Computed values

Compound; System; Functional; Remark; kB T² d ln k/dT for the reaction from the adsorbed state at 250 °C [eV]; Common logarithm of the forward reaction rate coefficient (per second, from the adsorbed state) at 250 °C; Common logarithm of the rate coefficient for the reverse process (per second) at 250 °C; log10 of the one-way (forward) rate per site in s⁻¹ at 250 °C, with no reverse reaction
a-HfO2 with a surface OH coverage of 6.7 per nm²; "reaction Hf(NMe2)4 → HfC8H24N4(H)* (in which the surface's O-H bond parts, with what it took from the surface in brackets; Hf(NMe2)4 = tetrakis(dimethylamido)hafnium) at a full inhibitor layer of trimethoxy(propyl)silane (bound by Si(nPr)(OMe)3 + H* → SiC5H13O2* + CH4O; 2.5 per nm²), at a gas pressure of 10 Pa, in a 1.19 nm² simulation cell"; transition-state theory on rev-vdW-DF2//r2SCAN+rVV10; "not checked against measurements; an unconfirmed saddle; one patch of a glass that a learned potential made; with estimated vibrations"; 1.27; -2.4; 11.6; -12.9